compound & symmetry & case & functional & remark & ZPL for capture of a valence-band hole (initial charge state 0) [eV] & reorganization energy for hole capture by the q = 0 defect [eV] & ⟨ħω⟩ (h⁺ capture, initial q = 0) [meV] & classical nonradiative hole-trapping barrier (defect charge 0 before capture) [eV] & photoluminescence peak energy for radiative recombination of a valence-band hole with the defect in charge state 0 [eV] & full width at half maximum of the emission band at 300 K for hole capture at charge 0 [eV] \\
\hline
Ag2BeSnS4 & I-4 & antisite Sn on the Be sublattice & r2SCAN with HSE06 band edges & further charges may be stable & 1.15 & 0.44 & 23 & 0.29 & 0.71 & 0.37 \\